Simulation summary

Within r2SCAN+U with the gap of HSE06, with independent particles, K2V3O8 (P4bm) is found to have an extinction coefficient κ of the film at a wavelength of 248 nm of 0.13 and a film refractive index at 248 nm of 2.36.

Within Boltzmann equation in PET-OMat, on a structure that the potential relaxed and DFT didn't, Gd2H4S (R-3m) (temperature: 300) (remark: without scattering by spins) is found to have a lattice contribution to the thermal conductivity along b at 300 K (Boltzmann transport, ML interatomic potential) of 15.84 W/m·K and a c-axis lattice thermal conductivity at 300 K from the Boltzmann transport equation with a machine-learned potential of 12.41 W/m·K.

Within r2SCAN+rVV10, MgPt₂Sn₂ (Pmmn) is found to have a modulus of rigidity (G) of 38 GPa and a modulus of elasticity in tension of 104 GPa.

stannite-type Cu₂CdSiTe₄ was studied in strained cells' levels (r2SCAN, without spin-orbit coupling), where its CBM deformation potential E_def equals 4.5 eV.

Within perturbation theory (r2SCAN), K2AuP (Cmcm) is found to have a high-frequency dielectric constant ε_∞ used in the AMSET calculation of 6.1.

SrCuScS₃ (Cmcm) was studied in r²SCAN, where its r2SCAN phonon thermal conductivity in the a direction at 300 K from Boltzmann transport theory equals 4.04 W/m·K, its BTE-calculated b-direction phonon thermal conductivity κ_ph at 300 K in r2SCAN equals 1.96 W/m·K, its phonon thermal conductivity along the c axis at 300 K from r2SCAN Boltzmann transport calculations equals 2.15 W/m·K, its mean free path above which phonons carry half of the heat at 300 K (Boltzmann transport, r²SCAN) equals 13.1 nm, its average LTC at 300 K excluding isotope scattering, from r2SCAN Boltzmann transport calculations equals 2.73 W/m·K and its four-phonon scattering rate of heat-carrying phonons normalized to their total rate at 300 K (Boltzmann equation, r2SCAN functional) equals 12.6 %.

Within isotropic Eliashberg theory in r2SCAN, Zr₄BN₃ (Pm3̄m) is found to have a superconducting critical temperature T_c from the isotropic Eliashberg equations of 5.3 K.

Within r2SCAN+rVV10, Cu₂ZnSiSe₂S₂ (C2) is found to have a mean atomic volume of 19.2 A^3/atom.

AgCdInS3 (Cm) was studied in PBEsol-1/2, where its PBEsol-1/2 lowest direct band gap minus fundamental band gap equals 0.00 eV.

CuAlTe2 (I-42d) was studied in DD-r2SCANH with spin-orbit coupling, where its bandgap difference (lowest direct − fundamental, DD-r2SCANH) equals 0.03 eV.

Within r²SCAN, the (10-12) surface of LiGeSbTe3 (P3m1) is found to have a surface energy γ of 0.20 J m⁻².

Within r²SCAN, NaGaGe₂O₆ pyroxene (remark: with a line 96% as strong at 838 cm⁻¹) is found to have a ν of the strongest IR band within 770–1250 cm⁻¹ of 811 cm^-1.

Cu3AsSe4 (I-42m) (temperature: 300, grain: 20, mass of: As, mass: 27.0) was studied in Boltzmann equation in r2SCAN, with As's mass set to 27 (remark: without scattering by electrons), where its r2SCAN lattice thermal conductivity κ_lat in the b direction at 300 K from the Boltzmann transport equation with one element's mass altered equals 4.79 W/m·K, its c-axis lattice thermal conductivity at 300 K from the Boltzmann transport equation in r2SCAN with the atomic mass of one element altered equals 3.76 W/m·K and its mean LTC at 300 K and 20 nm grain size from BTE calculations with the r2SCAN meta-GGA after changing one element's atomic mass equals 1.30 W/m·K.

Within a photodiode's simulation (drift-diffusion, with HSE06's gap and AMSET on r2SCAN's bands), La2Si3O9 (P63/m) (remark: for evenly absorbed light, since the calculation absorbs none) is found to have a photodiode f_3dB of 0.21 GHz and a photocurrent density at saturation of 72.7 A/cm².

Within Boltzmann equation in the hybrid HSE06, Ag2CdSiTeSe3 (Cm) is found to have a relative coherence contribution to the lattice thermal conductivity at 300 K (HSE06) of 11.77 %, a max-to-min anisotropy ratio of the phonon thermal conductivity at 300 K from HSE06 BTE calculations of 1.15, a lattice thermal conductivity along the least conductive direction at 300 K (BTE, HSE06) of 0.80 W/m·K, an average frequency-normalised phonon broadening at 300 K at the HSE06 level of 5.1 % and a direction-averaged lattice thermal conductivity κ_lat at 300 K from the HSE06 phonon BTE of 0.87 W/m·K.

SrZnPF (P4/nmm) was studied in Boltzmann equation in r2SCAN, where its proportion of κ_L due to wave-like phonon tunnelling at 300 K (Boltzmann equation, r2SCAN) equals 3.48 %, its anisotropy factor κ_lat(max)/κ_lat(min) at T = 300 K from the BTE with the r2SCAN meta-GGA equals 1.51, its smallest eigenvalue of the κ_L tensor at 300 K (r2SCAN-BTE) equals 4.46 W/m·K, its mean relative phonon linewidth at 300 K (BTE, r2SCAN) equals 2.10 % and its κ_l,avg at T = 300 K (r²SCAN) equals 6 W/m·K.

Within HSE, Y₂GeP (C2/m) (temperature: 300) is found to have a proportion of heat-carrying phonon scattering due to 4-phonon interactions at 300 K (Peierls-Boltzmann equation, HSE06 hybrid functional) of 5.7 % and a thermal-conductivity-weighted median phonon mean free path at 300 K from HSE06 BTE calculations of 33.2 nm.

GaAlTe₃ (Cc) was studied in HSE06 with spin-orbit coupling, where its HSE06+SOC band gap equals 1.25 eV.

Within rev-vdW-DF2, RbSO₂F (P2₁/m) is found to have a calculated VBM–CBM gap of 3.96 eV.

Within HSE, ZnInAsSe (R3m) is found to have a calculated VBM–CBM gap of 1.03 eV.

Zr₃NiC (Cmcm) was studied in r²SCAN, where its mean atomic volume equals 16.8 A^3/atom.

Cd₄Te₃Se (Pmm2) was studied in derived from AMSET without the carriers' screening of phonons (r2SCAN's bands fitted to HSE06's, with spin-orbit coupling), and from the phonons' Boltzmann equation (r2SCAN+rVV10), where its maximum figure of merit zT under electron doping at 300 K based on the computed lattice thermal conductivity equals 0.024.

SrGeOSe₂ (P2₁2₁2₁) was studied in r2SCAN+rVV10, where its modulus of rigidity (G) equals 18 GPa and its modulus of elasticity in tension equals 45 GPa.

Within r2SCAN, for the best-conducting or the mean polarisation, TiW₃ (Fm3̄m) (remark: above a zero of ε1 at 1.90 eV that is too damped to count) is found to have an E_pl of the lowest plasmon mode (best-conducting or average polarization) of 15.47 eV.

Within r2SCAN+U, LiGaTiO₄ (Imma) is found to have a ρ of 4.33 g cm⁻³.

Within r²SCAN, SrPbTi₂O₆ (Amm2) is found to have a ΔH_f of -2.99 eV atom⁻¹.

Within r²SCAN, MgNi4Al3 (R-3m) is found to have a width of the hyperbolic energy window of 0.00 eV, a C* (CIE L*C*h) of 11, a L* value of 69, a CIE a* of 7, a CIELAB b* of -9 and a lowest principal plasma energy of 6.14 eV.

Within r2SCAN+rVV10, Ca₅Bi₂Sb₂ (Cmce) is found to have a calculated VBM–CBM gap of 0.00 eV.

wurtz-stannite Cu₂MgSiS₄ was studied in the Bethe-Salpeter equation for an X-ray absorption spectrum (on r2SCAN's bands) (remark: at one of S's 3 sites), where its S K-edge XANES first-peak cross section (BSE) equals 0.21 Mb.

Ba₃Sn₂(001) (P4/mbm) was studied in r2SCAN+rVV10, where its WF equals 2.39 eV.

Within phonons alone in r2SCAN, at 300 K, La7Ni3 (P63mc) is found to have a conduction-electron mean free path at 300 K calculated with r2SCAN plus any correction for spin-orbit interaction of 0.9 nm and a phonon-limited electrical resistivity at 300 K of 382.58 uOhm cm.

BiIn₃Te₂ (I4/mmm) was studied in Ziman's formula (on r2SCAN's electron-phonon coupling, with PBEsol's spin-orbit correction), where its temperature coefficient of the phonon-limited resistivity at 300 K (r2SCAN, with any spin-orbit correction) equals 0.340 % per K.